NiHg4 [Im-3m, no. 229] by r2SCAN with spin–orbit coupling (remark: The undoped crystal's own electrons and holes change the coefficient by 10 μV/K or more up to 10²¹ per cm³ at 300 K, up to 10²¹ at 600 K and up to 10²¹ at 900 K, and the second set's often at heavier doping and lower temperature too. Those values hang on the overlap, and on giving electrons and holes the same relaxation time) -> σ/τ (undoped, 300 K) 260 ×10¹⁸ per Ω m s, σ/τ (undoped, 600 K) 250 ×10¹⁸ per Ω m s, σ/τ (undoped, 900 K) 250 ×10¹⁸ per Ω m s
Ag2SiF6 [C2/m, no. 12] by r2SCAN -> highest LO frequency of the IR-active modes 794 cm-1
BaCa2Sb2 [P-3m1, no. 164], temperature: 300 K by r2SCAN+rVV10 -> frequency ω at which the normalized cumulative κ_L of 100 nm grains reaches 50% 52 cm-1, frequency ω at which the normalized cumulative κ_L of 100 nm grains reaches 90% 81 cm-1
HfPdAs [P-62m] by PBEsol with spin–orbit coupling -> ħω_ph at 50% of cumulative ρ(77 K) 10 meV